DFT results

- Si–O bond cleavage in Si(OH)<sub>3</sub>-OSiH<sub>3</sub> (SiO<sub>2</sub> cluster model) by acetic acid in aqueous solution, explicit solvation by 3 further H2O, 1 mol dm⁻³ etchant, by an associative mechanism: ωB97M-V/SMD//B3LYP-D4 (remark: this method missed its lab check) G<sub>rel</sub> of the reactant complex (RC) at 25 °C, with the infinitely separated reactants set to zero 15.1 kJ/mol, relative Gibbs energy of TS1 (Si-O formation, 25 °C, separated reactants taken as zero) 79.2 kJ/mol, Gibbs free energy of the intermediate (adduct) relative to the separated reactants at 25 °C 74.1 kJ/mol, Gibbs free energy of the product complex relative to the separated reactants at 25 °C 50.9 kJ/mol
- aqueous cleavage of the Si-N bond of Si(NH2)3-NHSiH3 (a cluster model of silicon nitride) by acetic acid, explicit solvation by 3 further H2O, 1 mol dm⁻³ etchant, by an associative mechanism: ωB97M-V/C-PCM//B3LYP-D4 (remark: this method missed its lab check) G<sub>rel</sub> of the reactant complex (RC) at 25 °C, with the infinitely separated reactants set to zero 26.5 kJ/mol, free energy of TS1 (Si–O formation with H transfer) relative to the isolated reactants at 25 °C 53.3 kJ/mol, free energy of intermediate 1 (adduct) at 25 °C with respect to the separated reactants -0.7 kJ/mol, free energy of the second transition state (2 hydrogen transfers) with respect to the isolated reactants at 25 °C 23.1 kJ/mol, free energy of intermediate 2 (an adduct) with respect to the isolated reactants at 25 °C -26.4 kJ/mol, free-energy change at 25 °C on going from the isolated reactants to the third transition state (formation of the Si-O bond) 20.4 kJ/mol
- the aqueous cleavage of the Si-Si bond of SiH2(OH)-SiH(SiH3)2 (a cluster model of silicon) by F⁻, 3 further explicit waters, etchant at 1 mol/L, associative path: DLPNO-CCSD(T)/CBS//B3LYP-D4 plus ωB97M-V/SMD solvation (remark: this method missed its lab check) G<sub>rel</sub> of the reactant complex (RC) at 25 °C, with the infinitely separated reactants set to zero 23.5 kJ/mol, relative Gibbs energy of TS1 (Si-F formation, 25 °C, separated reactants taken as zero) 43.8 kJ/mol, free energy of intermediate 1 (adduct) at 25 °C with respect to the separated reactants 35.7 kJ/mol, ΔG of the second intermediate vs. separated reactants (bond broken, new group bound to the center, 25 °C) 25.4 kJ/mol, ΔG(TS3, H transfer) vs. separated reactants at 25 °C 35.0 kJ/mol, Gibbs free energy of the product complex relative to the separated reactants at 25 °C -54.3 kJ/mol
- Si–Ge oxidation by ClO⁻(aq) in SiGe modeled as the SiH<sub>2</sub>(GeH<sub>3</sub>)-GeH<sub>3</sub> cluster, stepwise oxidative pathway, 1 M etchant, 3 added explicit waters: ωB97M-V/SMD//B3LYP-D4 (remark: this method missed its lab check) G<sub>rel</sub> of the reactant complex (RC) at 25 °C, with the infinitely separated reactants set to zero 31.0 kJ/mol, relative Gibbs energy of TS1 (Si-O formation, 25 °C, separated reactants taken as zero) 47.6 kJ/mol, Gibbs free energy of the intermediate (adduct) relative to the separated reactants at 25 °C 42.2 kJ/mol, Gibbs energy of the second transition state relative to the separated reactants (Ge-O forms, Si-Ge breaks and O-Cl breaks, 25 °C) 60.3 kJ/mol, Gibbs free energy of the product complex relative to the separated reactants at 25 °C -375.4 kJ/mol
- Si-N cleavage reaction in the SiN_x wet etch by aqueous HF (model cluster Si(NHSiH<sub>3</sub>)<sub>2</sub>(NH<sub>2</sub>)-NH<sub>2</sub>), explicit solvation by 3 further H2O, 1 mol dm⁻³ etchant, by an associative mechanism: LC-ωPBE-D3(BJ)/SMD//B3LYP-D4 (remark: this method missed its lab check) G<sub>rel</sub> of the reactant complex (RC) at 25 °C, with the infinitely separated reactants set to zero -7.2 kJ/mol, relative Gibbs energy of TS1 (Si-F formation, 25 °C, separated reactants taken as zero) 13.9 kJ/mol, free energy of intermediate 1 (adduct) at 25 °C with respect to the separated reactants -48.0 kJ/mol, free energy of intermediate 2 (an adduct) with respect to the isolated reactants at 25 °C -45.3 kJ/mol, G<sub>rel</sub>(TS2) at 25 °C (Si–N bond rupture, isolated reactants = 0) -21.6 kJ/mol, Gibbs free energy of the product complex relative to the separated reactants at 25 °C -87.7 kJ/mol
- aqueous-phase attack of the HF<sub>2</sub>⁻ ion that cleaves the Si–N bond of Si(NH<sub>2</sub>)<sub>3</sub>-NHSiH<sub>3</sub> (a cluster representing silicon nitride), explicit solvation by 3 further H2O, 1 mol dm⁻³ etchant, by an associative mechanism: ωB97M-V/SMD//B3LYP-D4 (remark: this method missed its lab check) G<sub>rel</sub> of the reactant complex (RC) at 25 °C, with the infinitely separated reactants set to zero 19.2 kJ/mol, relative Gibbs energy of TS1 (Si-F formation, 25 °C, separated reactants taken as zero) 27.4 kJ/mol, free energy of intermediate 1 (adduct) at 25 °C with respect to the separated reactants -24.4 kJ/mol, free energy of intermediate 2 (an adduct) with respect to the isolated reactants at 25 °C 32.7 kJ/mol, ΔG(TS3, H transfer) vs. separated reactants at 25 °C 40.5 kJ/mol, Gibbs energy of the third reaction intermediate (adduct) minus the summed Gibbs energies of the individual reactants at 25 °C 8.6 kJ/mol
- aqueous Hf-O scission with H<sub>2</sub>PO<sub>4</sub>⁻ as the etching species (Hf(OH)<sub>3</sub>-OHf(OH)<sub>3</sub> cluster for HfO<sub>2</sub>), pathway with the entering group first bound to the metal, at 1 M etchant with 3 more explicit waters: r2SCAN-D4/SMD//B3LYP-D4 (remark: this method missed its lab check; includes the metal's uptake of water; the metal may hold too few waters; forms with a further bridge, which can be much lower, were left out) G<sub>rel</sub> of the reactant complex (RC) at 25 °C, with the infinitely separated reactants set to zero -60.9 kJ/mol, Gibbs free energy of the first intermediate (bond intact, new non-water ligand on the metal) relative to the separated reactants at 25 °C -79.1 kJ/mol, relative Gibbs energy ΔG of INT2 (bond uncleaved, incoming non-water group bound to the metal, 25 °C, separated reactants as zero) -127.3 kJ/mol, G(TS3, 2 H transfers) − ΣG(isolated reactants) at 25 °C -81.6 kJ/mol, ΔG of INT3 vs. separated reactants (bond intact, new ligand other than H2O on the metal, 25 °C) -112.4 kJ/mol, relative Gibbs energy of TS4 (Hf-O bond breaking, 25 °C, separated reactants set to zero) -59.1 kJ/mol
- H<sub>3</sub>O⁺-promoted hydrolysis of the Si–O bond in the Ti silicate model cluster Si(OH)<sub>3</sub>-OTi(OH)<sub>3</sub> in water, explicit solvation by 3 further H2O, 1 mol dm⁻³ etchant, by an associative mechanism: LC-ωPBE-D3(BJ)/SMD//B3LYP-D4 (remark: this method missed its lab check; includes the metal's uptake of water; the metal may hold too few waters; forms with a further bridge, which can be much lower, were left out) G<sub>rel</sub> of the reactant complex (RC) at 25 °C, with the infinitely separated reactants set to zero 19.8 kJ/mol, relative Gibbs energy of TS1 (Si-O formation, 25 °C, separated reactants taken as zero) 68.9 kJ/mol, free energy of intermediate 1 (adduct) at 25 °C with respect to the separated reactants 51.1 kJ/mol, free energy of intermediate 2 (an adduct) with respect to the isolated reactants at 25 °C 62.7 kJ/mol, free energy at 25 °C of the third activated complex (cleavage of the Si-O bond) with the separated reactants taken as zero 67.6 kJ/mol, Gibbs free energy of the product complex relative to the separated reactants at 25 °C 28.7 kJ/mol
- Si-O scission by H<sub>3</sub>PO<sub>4</sub> (aqueous, HSQ cluster model SiH<sub>2</sub>(OH)-OSiH<sub>3</sub>), explicit solvation by 3 further H2O, 1 mol dm⁻³ etchant, by an associative mechanism: r2SCAN-D4/SMD//B3LYP-D4 (remark: this method missed its lab check) G<sub>rel</sub> of the reactant complex (RC) at 25 °C, with the infinitely separated reactants set to zero 14.6 kJ/mol, relative Gibbs energy of TS1 (Si-O formation, 25 °C, separated reactants taken as zero) 59.6 kJ/mol, Gibbs free energy of the intermediate (adduct) relative to the separated reactants at 25 °C 52.6 kJ/mol, Gibbs energy of the Si–O cleavage/H-transfer transition state TS2 at 25 °C relative to the reactants at infinite separation 52.6 kJ/mol, Gibbs free energy of the product complex relative to the separated reactants at 25 °C 30.5 kJ/mol
- the aqueous cleavage of the Si-N bond of Si(CH2SiH3)(OH)2-NHSiH3 (a cluster model of SiCN) by OH⁻, 3 further explicit waters, etchant at 1 mol/L, associative path: PBE0-D3(BJ)/SMD//B3LYP-D4 (remark: this method missed its lab check) G<sub>rel</sub> of the reactant complex (RC) at 25 °C, with the infinitely separated reactants set to zero -11.6 kJ/mol, relative Gibbs energy of TS1 (Si-O formation, 25 °C, separated reactants taken as zero) 58.0 kJ/mol, Gibbs free energy of the intermediate (adduct) relative to the separated reactants at 25 °C 34.3 kJ/mol, Gibbs energy of the Si–N cleavage/H-transfer transition state TS2 at 25 °C relative to the reactants at infinite separation 62.7 kJ/mol, Gibbs free energy of the product complex relative to the separated reactants at 25 °C -39.7 kJ/mol
- aqueous-phase reaction of OH⁻ with the hydrogen-terminated Si10 cage that cleaves the Si(OH)-Si bond at a corner representing the (111) surface, 3 additional explicit water molecules, 1 M etchant, direct pathway without adduct formation: r2SCAN-D4/SMD//B3LYP-D4 (remark: this method missed its lab check) G<sub>rel</sub> of the reactant complex (RC) at 25 °C, with the infinitely separated reactants set to zero -24.2 kJ/mol, first-step activation free energy measured from the separated reactants (Si–O formation with Si–Si scission and H transfer, 25 °C) 58.6 kJ/mol, intermediate free energy referenced to the free reactants (bond broken, entering group bonded to the centre, 25 °C) 4.7 kJ/mol, Gibbs free energy of the second transition state (H transfer) relative to the separated reactants at 25 °C 2.8 kJ/mol, Gibbs free energy of the product complex relative to the separated reactants at 25 °C -75.6 kJ/mol
- aqueous-phase Ge–H bond breaking induced by OH⁻ in the GeH<sub>2</sub>(SiH<sub>3</sub>)–H cluster representing SiGe, 3 additional explicit water molecules, 1 M etchant, direct pathway without adduct formation: DLPNO-CCSD(T)/CBS//B3LYP-D4 plus ωB97M-V/SMD solvation (remark: this method missed its lab check) G<sub>rel</sub> of the reactant complex (RC) at 25 °C, with the infinitely separated reactants set to zero 30.2 kJ/mol, intermediate free energy referenced to the free reactants (bond broken, entering group bonded to the centre, 25 °C) 124.5 kJ/mol, Gibbs free energy of the second transition state (H transfer) relative to the separated reactants at 25 °C 128.4 kJ/mol, Gibbs free energy of the product complex relative to the separated reactants at 25 °C 21.7 kJ/mol
- Si–Si cleavage through NH<sub>3</sub>-assisted water attack on Si(SiH<sub>3</sub>)F<sub>2</sub>-SiH<sub>3</sub> (a molecular model of silicon) in aqueous solution, explicit solvation by 3 further H2O, 1 mol dm⁻³ etchant, by an associative mechanism: PBE0-D3(BJ)/SMD//B3LYP-D4 (remark: this method missed its lab check) G<sub>rel</sub> of the reactant complex (RC) at 25 °C, with the infinitely separated reactants set to zero 20.2 kJ/mol, ΔG<sub>TS1</sub> vs. isolated reactants (Si–O bond making plus 2 H transfers, T = 25 °C) 29.1 kJ/mol, Gibbs free energy of the intermediate (adduct) relative to the separated reactants at 25 °C -17.0 kJ/mol, Gibbs energy ΔG of the second TS (silicon–silicon bond cleavage and hydrogen transfer) relative to the separate reactants at 25 °C 27.7 kJ/mol, Gibbs free energy of the product complex relative to the separated reactants at 25 °C -108.4 kJ/mol
- rupture of the Si–N linkage of SiF<sub>3</sub>-N(SiH<sub>3</sub>)<sub>2</sub>, a molecular model of silicon nitride, by HF together with HCl in aqueous medium, 3 additional explicit water molecules, 1 M preassociated etchant, associative pathway: PBE0-D3(BJ)/SMD//B3LYP-D4 (remark: this method missed its lab check) G<sub>rel</sub> of the reactant complex (RC) at 25 °C, with the infinitely separated reactants set to zero 36.0 kJ/mol, relative Gibbs energy of TS1 (Si-F formation, 25 °C, separated reactants taken as zero) 49.0 kJ/mol, free energy of intermediate 1 (adduct) at 25 °C with respect to the separated reactants 35.3 kJ/mol, Gibbs free energy of the second transition state (H transfer) relative to the separated reactants at 25 °C 38.8 kJ/mol, free energy of intermediate 2 (an adduct) with respect to the isolated reactants at 25 °C 4.9 kJ/mol, free energy of the third transition state (Si–O bond forming, hydrogen transfer) with respect to the isolated reactants at 25 °C 18.6 kJ/mol
- aqueous cleavage of the Si-H bond of Si(OSiH3)3-H (a cluster model of silicon's native oxide) by HF with acetic acid, 3 additional explicit water molecules, 1 M preassociated etchant, associative pathway: r2SCAN-D4/SMD//B3LYP-D4 (remark: this method missed its lab check) G<sub>rel</sub> of the reactant complex (RC) at 25 °C, with the infinitely separated reactants set to zero 31.4 kJ/mol, relative Gibbs energy of TS1 (Si-F formation, 25 °C, separated reactants taken as zero) 55.3 kJ/mol, Gibbs free energy of the intermediate (adduct) relative to the separated reactants at 25 °C 42.0 kJ/mol, ΔG(separated reactants → TS2) for Si–H bond cleavage with transfer of H at 25 °C 63.7 kJ/mol, Gibbs free energy of the product complex relative to the separated reactants at 25 °C -70.7 kJ/mol
- the aqueous cleavage of the Si-N bond of Si(OH)3-N(SiH3)2 (a cluster model of silicon nitride) by F⁻ with NH4⁺, 3 further explicit waters, etchant at 1 mol/L, its parts already together, associative path: PBE0-D3(BJ)/SMD//B3LYP-D4 (remark: this method missed its lab check) G<sub>rel</sub> of the reactant complex (RC) at 25 °C, with the infinitely separated reactants set to zero 11.1 kJ/mol, relative Gibbs energy of TS1 (Si-F formation, 25 °C, separated reactants taken as zero) 41.3 kJ/mol, free energy of intermediate 1 (adduct) at 25 °C with respect to the separated reactants 24.3 kJ/mol, Gibbs free energy of the second transition state (H transfer) relative to the separated reactants at 25 °C 56.5 kJ/mol, free energy of intermediate 2 (an adduct) with respect to the isolated reactants at 25 °C 44.5 kJ/mol, Gibbs energy of the third activated complex (breaking of the Si-N bond and transfer of H) minus that of the separated reactants at 25 °C 49.7 kJ/mol